BaMg (space group Pm-3m, No. 221) | HSE03 | computed bandgap: 0.0 eV